[r²SCAN+rVV10] bare Ru(0001), reaction Ru(EtCp)2 → C14H17Ru* + H* (by C-H scission; Ru(EtCp)2 = bis(ethylcyclopentadienyl)ruthenium) at a full inhibitor layer of methanesulfonic acid (bound by MeSO3H → CH3SO3* + ½ H2; 5.7 per nm²), 1.57 nm² cell (remark: an inhibitor lifts off the surface, over an unknown barrier; includes a rearrangement of the surface; the inhibitors move aside, over an unknown barrier): Bader net atomic charge of the reacting C at the saddle point = -0.16 e, Bader net atomic charge of the reacting H at the saddle point = 0.03 e
[r²SCAN+rVV10] otherwise H-covered 4H-SiC(000-1) with bilayer steps, reaction GeH4(g) → GeH3* + H* (dissociative adsorption; GeH3 goes to the C atom and H to the Si atom) at an atom of a step's edge and a top atom bonded to it (bare Si and bare C), 2.62 nm² cell: Bader net atomic charge on the reacting C atom, transition state = -2.76 e, Bader net atomic charge on the reacting Si atom, transition state = 2.84 e, Bader net atomic charge on the reacting Ge atom, transition state = 1.41 e, Bader net atomic charge on the reacting H atom, transition state = -0.57 e
[r²SCAN+rVV10] bare Cu(111), reaction C4H10N* → C4H9N + H* at a full inhibitor layer of butylamine (bound by BuNH2 → C4H10N* + ½ H2; 6.1 per nm²), 1.48 nm² cell: Bader net atomic charge of the reacting C at the saddle point = 0.53 e, Bader net atomic charge of the reacting N at the saddle point = -1.19 e, Bader net atomic charge of the reacting H at the saddle point = -0.23 e
[r²SCAN+rVV10] clean tungsten (110) surface, reaction IMe → C5H7N2* + H* (by C-H scission; IMe = 1,3-dimethylimidazol-2-ylidene), simulation cell cross-section 1.13 nm²: Bader net atomic charge of the reacting C at the saddle point = 0.17 e, Bader net atomic charge of the reacting H at the saddle point = -0.12 e